First-principles data

Compound, System, Functional, Remark, Highest long-lived on-site d-electron moment in the paramagnetic (PM) phase [Bohr magnetons], Largest instantaneous d-electron local moment [Bohr magnetons]
η-Ti4Ni2O, "substitutional F on the O site, substituted fraction x = 1/4", PBEsol+DMFT, -, 0.398, 1.661
beta-RbCrCl3(100), 18.0 Å thick film, PBEsol+DMFT, not the ground state, 3.945, 3.997